First-principles data

Q: What does MACE-MPA-0 (machine-learned potential) give for NbCo₂Pb (Fm3̄m)?
A: The energy of formation is 0.2 eV per atom.

Q: What does PET-OMat-S+D3(BJ) (machine-learned potential) give for Hf₄ZrS₆Se₄ (P3m1) (remark: without LO-TO splitting)?
A: The top optical phonon is 334 cm⁻¹.

Q: What does r2SCAN meta-GGA give for HfFe5B2 (Immm)?
A: The energy of formation is -0.3 eV per atom.

Task: estimate the DFT (PBEsol) result for Pb₄SnS₄Te (I4mm).
Answer: mean electron mass 0.17 electron masses